Simulation summary

Compound; Symmetry; Functional; Remark; Result; experimental value
beryllium zinc sulfide (BeZnS2); R3m, #160; PBEsol on HSE06 bands+SOC; doubtful; "basal-plane hole mobility at room temperature 82.94 cm2/V·s; μ_h along c at room temperature 32.38 cm2/V·s; mean in-plane hole mobility at room temperature (plane of strain) 82.94 cm2/V·s; hole mobility μ_⊥ at room temperature (perpendicular to the strain plane) 32.38 cm2/V·s"; -
GaAlN2; R3m; PBEsol on HSE06 bands+SOC; -; "basal-plane hole mobility at room temperature 89.87 cm2/V·s; μ_h along c at room temperature 16.90 cm2/V·s; longitudinal hole mobility μ_h (along the stress, T = 300 K) 89.87 cm2/V·s; average hole mobility perpendicular to the stress at room temperature 53.39 cm2/V·s"; Al0.5Ga0.5N (alloy, wurtzite, P63mc): hole mobility = 2.7 cm²/(V s) (film, 2.2e+17 carriers per cm³, p-type, Mg-doped, on AlN/sapphire template)
BeZnSeTe; R3m, #160; PBEsol on HSE06 bands+SOC; doubtful; "basal-plane hole mobility at room temperature 264.9 cm2/V·s; μ_h along c at room temperature 81.59 cm2/V·s; longitudinal hole mobility μ_h (along the stress, T = 300 K) 264.9 cm2/V·s; average hole mobility perpendicular to the stress at room temperature 173.3 cm2/V·s"; -
Al3P2As; P3m1, #156; PBEsol on HSE06 bands+SOC; -; "basal-plane hole mobility at room temperature 222.5 cm2/V·s; μ_h along c at room temperature 24.64 cm2/V·s; mean in-plane hole mobility at room temperature (plane of strain) 222.5 cm2/V·s; hole mobility μ_⊥ at room temperature (perpendicular to the strain plane) 24.64 cm2/V·s"; -
TiSiC2; P-4m2, #115; PBEsol on HSE06 bands+SOC; doubtful; "basal-plane hole mobility at room temperature 208.7 cm2/V·s; μ_h along c at room temperature 346.0 cm2/V·s; longitudinal hole mobility μ_h (along the stress, T = 300 K) 346.0 cm2/V·s; average hole mobility perpendicular to the stress at room temperature 208.7 cm2/V·s"; -
ZnAlAsSe; R3m, #160; PBEsol on HSE06 bands+SOC; doubtful; "basal-plane hole mobility at room temperature 175.7 cm2/V·s; μ_h along c at room temperature 53.39 cm2/V·s; mean in-plane hole mobility at room temperature (plane of strain) 175.7 cm2/V·s; hole mobility μ_⊥ at room temperature (perpendicular to the strain plane) 53.39 cm2/V·s"; -
rocksaline MgMoN2; -; PBEsol on HSE06 bands+SOC; -; "basal-plane hole mobility at room temperature 619.0 cm2/V·s; μ_h along c at room temperature 257.3 cm2/V·s; mean in-plane hole mobility at room temperature (plane of strain) 619.0 cm2/V·s; hole mobility μ_⊥ at room temperature (perpendicular to the strain plane) 257.3 cm2/V·s"; -
Ga3NP2; I-4m2, #119; PBEsol on HSE06 bands+SOC; -; "basal-plane hole mobility at room temperature 229.6 cm2/V·s; μ_h along c at room temperature 141.7 cm2/V·s; longitudinal hole mobility μ_h (along the stress, T = 300 K) 141.7 cm2/V·s; average hole mobility perpendicular to the stress at room temperature 229.6 cm2/V·s"; -